Relaxed structures from a DFT study of Sb on P's site at the In core of the 90° Shockley partial in InP (F-43m)

They can include metastable forms and reference structures, such as a clean host or a free molecule. Learned potentials proposed many of the starting structures, and made any amorphous part.

The defect in the dipole's cell (In288P287Sb, charge +2), relaxed in r2SCAN:
576
Lattice="20.4103 -20.5032 0.021 22.9027 20.5032 -0.0398 0 0 16.707" pbc="T T T"
P 11.419 -10.684 0.016
In 28.275 -9.798 0.005
P 21.14 -7.263 0.003
P 28.306 -7.249 0.006
In 16.338 -6.417 0.002
In 23.547 -6.392 0.002
In 30.707 -6.419 0.025
P 16.48 -3.858 0.002
P 30.787 -3.855 0.008
P 37.702 -3.931 -0.005
P 23.695 -3.832 -0.005
In 18.927 -3.002 -0.002
P 19.316 -0.46 0.004
In 14.358 0.539 0.001
P 36.879 2.928 -0.014
P 22.047 2.987 -0.009
In 17.283 3.837 -0.006
In 24.471 3.868 -0.013
P 17.392 6.39 0.006
P 24.59 6.423 -0.008
P 31.879 6.354 0.034
In 34.306 7.235 -0.013
In 12.66 7.265 -0.012
In 19.794 7.251 -0.005
In 27.015 7.269 -0.004
P 12.652 9.801 -0.004
P 19.827 9.806 0.002
P 27.061 9.833 -0.011
In 15.047 10.635 0.035
In 22.225 10.676 -0.013
In 29.483 10.69 0
P 22.183 13.235 -0.021
P 29.474 13.263 -0.024
In 17.4 14.026 -0.006
In 24.587 14.089 -0.03
In 31.863 3.775 0.108
P 15.012 13.18 0.089
In 33.192 -3.083 0.286
P 33.941 -0.613 0.897
P 36.014 -0.631 1.736
P 12.783 -3.814 2.05
P 30.047 -0.493 2.002
P 7.082 -0.429 2.039
P 15.653 -0.428 2.014
In 4.659 0.436 2.022
In 40.862 0.44 2.028
In 25.371 0.451 1.989
P 20.851 16.638 2.049
In 23.237 17.508 2.036
P 22.865 20.057 2.027
P 17.629 -17.516 2.08
In 20.034 -16.65 2.083
P 19.914 -14.098 2.087
P 27.075 -14.028 2.078
In 15.031 -13.287 2.095
In 22.314 -13.235 2.088
P 15.042 -10.709 2.096
P 22.287 -10.68 2.088
P 29.449 -10.658 2.089
In 31.861 -9.881 2.094
In 10.213 -9.79 2.108
In 17.465 -9.838 2.096
In 24.68 -9.806 2.09
P 17.523 -7.269 2.102
P 24.722 -7.255 2.087
P 31.849 -7.348 2.095
P 10.238 -7.201 2.094
In 12.692 -6.384 2.082
In 19.948 -6.411 2.093
In 27.121 -6.408 2.088
P 20.1 -3.85 2.096
P 27.229 -3.853 2.075
P 5.235 -3.834 2.083
In 36.523 -3.143 2.098
In 15.264 -2.977 2.073
In 22.523 -2.969 2.078
In 29.626 -3.033 2.092
In 7.657 -2.95 2.072
P 22.925 -0.427 2.055
In 18.113 0.423 2.054
P 4.382 2.988 2.05
P 18.444 2.968 2.079
P 25.692 2.996 2.059
P 11.385 3.131 2.123
In 35.544 3.709 2.073
In 20.858 3.844 2.073
In 28.152 3.824 2.068
In 6.727 3.941 2.067
In 13.781 3.916 2.111
P 35.507 6.306 2.063
P 20.981 6.4 2.083
P 28.234 6.391 2.077
P 13.827 6.453 2.095
In 30.67 7.229 2.126
In 9.059 7.31 2.057
In 16.233 7.258 2.098
In 23.387 7.273 2.079
P 16.244 9.801 2.117
P 23.431 9.831 2.078
P 30.703 9.812 2.09
In 18.637 10.658 2.091
In 25.843 10.687 2.074
P 18.592 13.21 2.091
P 25.816 13.249 2.061
In 20.978 14.082 2.07
In 28.232 14.107 2.062
In 34.232 -6.532 2.223
P 33.031 2.882 2.245
P 34.172 -3.995 2.409
In 32.353 0.415 2.644
In 10.821 0.689 2.634
P 39.578 -0.442 4.046
In 28.824 0.431 4.033
In 37.094 0.422 3.985
In 8.352 0.627 3.997
P 3.574 -0.447 4.143
P 26.436 -0.432 4.124
In 1.154 0.433 4.138
In 21.724 0.439 4.144
P 36.853 2.964 4.142
In 39.293 3.827 4.122
In 24.48 3.856 4.147
P 29.51 13.303 4.149
In 24.588 14.092 4.147
P 24.461 16.65 4.126
In 19.651 17.523 4.126
P 21.232 -17.522 4.168
In 23.621 -16.651 4.17
P 16.28 -14.118 4.176
P 23.506 -14.1 4.176
In 18.696 -13.254 4.174
In 25.887 -13.218 4.181
P 11.422 -10.697 4.189
P 18.681 -10.694 4.177
P 25.852 -10.674 4.179
In 13.845 -9.816 4.185
In 21.091 -9.831 4.176
In 28.247 -9.848 4.179
P 21.145 -7.273 4.175
P 28.251 -7.311 4.178
P 13.885 -7.237 4.19
In 30.665 -6.58 4.189
In 16.322 -6.382 4.185
In 23.546 -6.396 4.172
In 9.031 -6.277 4.179
P 30.645 -4.06 4.165
P 37.715 -3.903 4.199
P 16.44 -3.808 4.194
P 23.688 -3.841 4.165
P 9.058 -3.657 4.16
In 3.961 -2.994 4.163
In 11.621 -2.985 4.183
In 18.905 -2.973 4.177
In 26.092 -2.977 4.159
P 19.263 -0.426 4.173
In 14.756 0.444 4.21
P 29.348 2.949 4.178
P 14.924 2.996 4.179
P 22.053 2.986 4.154
P 7.865 3.137 4.167
In 17.323 3.851 4.184
In 10.215 4.061 4.158
P 31.874 6.344 4.238
P 17.404 6.401 4.188
P 24.601 6.417 4.159
P 10.241 6.571 4.184
In 34.307 7.219 4.158
In 12.659 7.317 4.176
In 19.804 7.257 4.175
In 27.024 7.275 4.161
P 12.647 9.848 4.179
P 19.831 9.81 4.176
P 27.075 9.845 4.159
In 15.059 10.626 4.213
In 22.228 10.68 4.167
In 29.499 10.717 4.17
P 22.186 13.237 4.157
In 17.405 14.046 4.185
P 12.379 -0.501 4.253
In 31.846 3.766 4.329
P 15.035 13.161 4.264
In 32.932 -3.119 4.488
P 32.253 -0.631 5.124
P 30.172 -0.624 5.944
P 36.131 -0.503 6.131
P 7.236 -0.371 6.12
In 40.834 0.428 6.134
P 5.24 -3.821 6.247
In 29.587 -3.117 6.237
In 7.655 -2.921 6.228
P 22.912 -0.426 6.23
In 4.783 0.444 6.195
In 25.33 0.466 6.23
P 4.387 2.985 6.24
P 25.671 3.007 6.245
P 11.411 3.117 6.235
In 28.116 3.853 6.238
P 35.557 6.393 6.249
In 23.405 7.275 6.25
In 25.852 10.69 6.247
P 25.822 13.255 6.234
In 20.985 14.096 6.243
In 28.236 14.115 6.232
P 20.852 16.654 6.217
In 23.241 17.519 6.213
P 22.871 20.068 6.173
P 17.608 -17.526 6.252
In 20.022 -16.664 6.255
P 19.904 -14.109 6.264
P 27.074 -14.029 6.282
In 15.077 -13.248 6.269
In 22.305 -13.245 6.264
P 15.065 -10.685 6.267
P 22.279 -10.689 6.267
P 29.445 -10.629 6.283
In 31.859 -9.856 6.295
In 10.217 -9.792 6.275
In 17.484 -9.826 6.263
In 24.671 -9.811 6.265
P 17.539 -7.263 6.258
P 24.709 -7.261 6.265
P 31.851 -7.32 6.302
P 10.234 -7.201 6.27
In 12.683 -6.364 6.293
In 19.961 -6.406 6.26
In 27.109 -6.43 6.266
P 27.192 -3.88 6.26
P 12.767 -3.777 6.329
P 20.111 -3.848 6.251
In 22.531 -2.968 6.253
In 36.518 -3.049 6.272
In 15.266 -2.928 6.308
In 18.143 0.434 6.314
In 11.478 0.606 6.303
P 18.487 2.98 6.267
In 35.639 3.834 6.273
In 6.728 3.936 6.271
In 13.834 3.923 6.274
In 20.893 3.851 6.252
P 20.999 6.409 6.259
P 28.223 6.412 6.257
P 13.834 6.458 6.256
In 9.042 7.343 6.277
In 16.242 7.267 6.281
In 30.657 7.255 6.301
P 16.247 9.81 6.301
P 23.44 9.836 6.252
P 30.699 9.829 6.264
In 18.644 10.657 6.266
P 18.604 13.206 6.264
In 34.246 -6.52 6.368
P 15.688 -0.384 6.413
P 33.217 2.937 6.427
P 34.199 -3.978 6.484
In 33.85 0.463 6.816
P 26.621 -0.418 8.249
In 29.116 0.441 8.185
In 37.373 0.399 8.162
P 21.226 -17.527 8.341
In 23.61 -16.652 8.346
P 16.497 -3.856 8.347
P 37.708 -3.925 8.349
P 8.86 -3.832 8.347
P 23.696 -3.826 8.345
In 3.988 -2.974 8.343
In 11.3 -3.012 8.321
In 18.942 -2.994 8.35
In 26.102 -2.947 8.342
P 10.496 -0.531 8.285
P 19.378 -0.46 8.341
P 39.765 -0.456 8.268
P 3.639 -0.422 8.317
In 1.179 0.428 8.302
In 21.776 0.447 8.327
In 8.145 0.485 8.342
P 36.883 2.929 8.34
P 7.924 3.037 8.329
P 22.069 2.994 8.344
P 29.379 2.98 8.306
In 39.3 3.837 8.318
In 24.486 3.872 8.339
P 24.596 6.425 8.345
P 10.251 6.483 8.335
In 34.304 7.235 8.341
In 12.656 7.285 8.349
In 27.017 7.266 8.349
P 12.652 9.818 8.349
P 27.054 9.827 8.342
In 22.246 10.701 8.341
P 29.443 13.24 8.33
P 22.199 13.259 8.333
In 17.404 14.032 8.348
In 24.604 14.11 8.324
P 24.481 16.669 8.302
In 19.656 17.492 8.314
P 16.287 -14.111 8.359
P 23.507 -14.095 8.351
In 18.703 -13.247 8.356
In 25.876 -13.173 8.353
P 11.419 -10.684 8.371
P 18.682 -10.686 8.355
P 25.869 -10.629 8.355
In 13.85 -9.836 8.359
In 21.092 -9.823 8.355
In 28.265 -9.775 8.362
P 13.911 -7.266 8.35
P 21.144 -7.262 8.353
P 28.302 -7.23 8.361
In 8.953 -6.395 8.359
In 16.345 -6.415 8.352
In 23.549 -6.386 8.353
In 30.708 -6.414 8.378
P 30.787 -3.85 8.361
P 15.004 3.118 8.359
In 10.283 3.949 8.36
In 17.386 3.913 8.357
P 31.878 6.354 8.387
P 17.444 6.453 8.364
In 19.838 7.293 8.351
P 19.849 9.841 8.357
In 15.051 10.644 8.39
In 29.473 10.674 8.354
P 15.015 13.188 8.443
In 14.531 0.608 8.519
In 31.86 3.775 8.46
In 33.192 -3.082 8.64
P 33.939 -0.612 9.251
In 12.062 0.606 9.921
P 36.013 -0.63 10.087
P 12.781 -3.76 10.328
In 25.385 0.454 10.345
P 17.637 -17.518 10.434
In 20.043 -16.654 10.436
P 19.916 -14.1 10.441
P 27.072 -14.031 10.424
In 15.032 -13.293 10.446
In 22.315 -13.237 10.441
P 15.048 -10.717 10.446
P 22.287 -10.681 10.441
P 29.443 -10.637 10.439
In 31.859 -9.873 10.449
In 17.469 -9.842 10.445
In 24.678 -9.801 10.445
P 17.532 -7.275 10.447
P 31.849 -7.34 10.449
P 10.239 -7.193 10.445
P 24.72 -7.248 10.442
In 19.954 -6.411 10.444
In 27.118 -6.4 10.447
In 12.688 -6.344 10.402
P 5.238 -3.82 10.445
P 20.11 -3.85 10.446
P 27.226 -3.845 10.431
In 22.531 -2.963 10.432
In 29.625 -3.03 10.446
In 15.3 -2.943 10.411
P 30.041 -0.489 10.355
P 15.896 -0.442 10.423
P 22.944 -0.422 10.411
In 4.773 0.441 10.448
In 18.275 0.43 10.439
In 40.89 0.441 10.37
P 4.379 2.982 10.413
P 18.504 2.985 10.441
P 25.698 3 10.418
P 11.43 3.054 10.418
In 35.543 3.709 10.426
In 28.156 3.827 10.425
In 6.72 3.932 10.388
In 20.9 3.861 10.437
In 13.794 3.966 10.421
P 35.506 6.305 10.416
P 21.004 6.415 10.439
P 28.237 6.393 10.432
P 13.844 6.493 10.447
In 9.043 7.336 10.399
In 23.406 7.285 10.436
P 23.44 9.843 10.433
P 30.706 9.815 10.443
In 18.646 10.672 10.447
In 25.851 10.697 10.43
P 18.6 13.223 10.445
P 25.821 13.26 10.418
In 20.987 14.092 10.425
In 28.236 14.119 10.423
P 20.862 16.648 10.404
In 23.25 17.515 10.392
P 22.906 20.066 10.357
In 10.217 -9.784 10.464
In 36.524 -3.141 10.451
In 7.657 -2.928 10.468
P 7.224 -0.381 10.539
In 30.673 7.232 10.481
In 16.252 7.28 10.452
P 16.253 9.821 10.472
In 34.233 -6.529 10.578
P 33.029 2.882 10.598
P 34.173 -3.993 10.762
In 32.349 0.416 10.997
P 12.38 -0.456 12.239
In 37.095 0.423 12.33
P 39.58 -0.442 12.378
In 28.824 0.433 12.393
P 21.232 -17.522 12.528
In 23.621 -16.651 12.529
P 16.28 -14.118 12.529
P 23.506 -14.099 12.531
In 18.696 -13.253 12.526
In 25.887 -13.217 12.526
P 11.423 -10.695 12.543
P 18.68 -10.694 12.53
P 25.851 -10.673 12.532
In 13.844 -9.812 12.523
In 21.09 -9.83 12.529
In 28.247 -9.847 12.538
P 21.143 -7.272 12.53
P 28.25 -7.31 12.535
P 13.886 -7.232 12.504
In 30.664 -6.58 12.545
In 16.327 -6.393 12.528
In 23.545 -6.393 12.529
In 9.04 -6.262 12.534
P 30.644 -4.059 12.519
P 16.456 -3.827 12.528
P 23.687 -3.838 12.523
P 9.08 -3.644 12.526
In 3.963 -2.995 12.528
In 18.916 -2.977 12.527
In 26.091 -2.973 12.519
In 11.651 -2.922 12.471
P 3.576 -0.447 12.508
P 26.435 -0.428 12.488
In 1.156 0.434 12.491
In 14.762 0.406 12.519
In 21.781 0.441 12.524
P 14.922 2.977 12.486
P 22.067 2.991 12.526
P 29.349 2.951 12.536
P 36.853 2.964 12.494
P 7.866 3.137 12.483
In 17.311 3.843 12.516
In 39.293 3.827 12.473
In 24.491 3.86 12.51
In 10.233 4.028 12.468
P 17.408 6.396 12.537
P 24.607 6.422 12.519
P 10.246 6.548 12.483
In 34.308 7.22 12.512
In 12.655 7.322 12.526
In 19.806 7.257 12.525
In 27.029 7.279 12.517
P 19.833 9.81 12.53
P 27.08 9.849 12.514
P 12.645 9.853 12.533
In 22.229 10.68 12.521
In 29.503 10.723 12.522
P 22.187 13.238 12.513
P 29.517 13.309 12.503
In 17.405 14.047 12.539
In 24.589 14.093 12.505
P 24.461 16.65 12.487
In 19.651 17.523 12.478
P 37.715 -3.902 12.552
P 19.346 -0.44 12.57
In 8.346 0.624 12.64
P 31.875 6.346 12.593
In 15.058 10.628 12.567
P 15.035 13.163 12.619
In 31.846 3.767 12.683
In 32.932 -3.119 12.842
P 32.252 -0.631 13.477
In 10.844 0.698 13.877
P 30.174 -0.625 14.3
P 36.134 -0.503 14.479
In 40.808 0.428 14.476
P 11.392 3.118 14.522
In 13.785 3.902 14.549
P 22.834 20.06 14.503
P 17.601 -17.525 14.606
In 20.013 -16.659 14.608
P 19.901 -14.104 14.618
P 27.079 -14.025 14.627
In 15.075 -13.241 14.619
In 22.303 -13.242 14.616
P 15.059 -10.676 14.614
P 22.277 -10.686 14.621
P 29.452 -10.656 14.629
In 10.217 -9.789 14.63
In 17.482 -9.826 14.617
In 24.671 -9.815 14.619
P 17.533 -7.264 14.613
P 24.708 -7.264 14.62
P 10.242 -7.198 14.619
In 12.694 -6.372 14.61
In 19.956 -6.409 14.617
In 27.109 -6.435 14.625
P 20.106 -3.852 14.612
P 27.192 -3.884 14.617
P 5.241 -3.838 14.608
P 12.783 -3.799 14.614
In 29.587 -3.118 14.593
In 15.266 -2.976 14.634
In 22.528 -2.972 14.614
In 36.516 -3.049 14.624
In 7.663 -2.949 14.603
P 7.082 -0.432 14.608
P 22.923 -0.431 14.622
In 4.667 0.438 14.625
In 18.13 0.424 14.65
In 25.338 0.466 14.603
P 4.389 2.99 14.603
P 18.449 2.969 14.618
P 25.674 3.008 14.609
In 20.865 3.842 14.61
In 35.64 3.834 14.625
In 6.733 3.944 14.582
In 28.118 3.855 14.597
P 13.83 6.442 14.598
P 20.985 6.399 14.615
P 28.225 6.414 14.613
P 35.558 6.394 14.602
In 9.065 7.308 14.601
In 16.231 7.257 14.623
In 23.394 7.268 14.606
P 23.434 9.827 14.607
P 30.701 9.832 14.618
In 18.639 10.649 14.619
In 25.848 10.682 14.602
P 18.599 13.198 14.618
P 25.819 13.245 14.591
In 20.978 14.089 14.597
In 28.234 14.103 14.588
P 20.842 16.646 14.571
In 23.229 17.513 14.568
In 31.858 -9.861 14.651
P 31.85 -7.325 14.656
In 34.244 -6.522 14.722
P 15.67 -0.433 14.719
In 30.658 7.258 14.657
P 16.244 9.8 14.654
P 34.198 -3.98 14.837
P 33.218 2.936 14.78
In 33.852 0.462 15.168
In 29.12 0.439 16.542
In 37.369 0.398 16.516
P 39.758 -0.458 16.621
P 26.629 -0.424 16.613
Sb 11.438 -0.211 16.636
P 21.217 -17.519 16.695
In 23.605 -16.64 16.699
P 16.283 -14.105 16.712
P 23.507 -14.087 16.704
In 18.699 -13.243 16.71
In 25.883 -13.18 16.705
P 18.677 -10.682 16.711
P 25.872 -10.636 16.708
In 13.848 -9.828 16.711
In 21.088 -9.823 16.71
P 13.9 -7.257 16.7
In 8.991 -6.353 16.709
P 8.96 -3.768 16.695
In 3.967 -2.998 16.693
In 11.455 -3.011 16.687
In 26.101 -2.951 16.698
P 3.481 -0.464 16.673
In 1.068 0.43 16.656
In 21.732 0.441 16.693
In 8.099 0.574 16.671
P 14.851 3.041 16.691
P 29.383 2.979 16.662
P 7.917 3.093 16.679
In 39.293 3.842 16.671
In 10.302 3.927 16.668
P 10.256 6.465 16.686
P 24.461 16.647 16.655
In 19.648 17.49 16.668
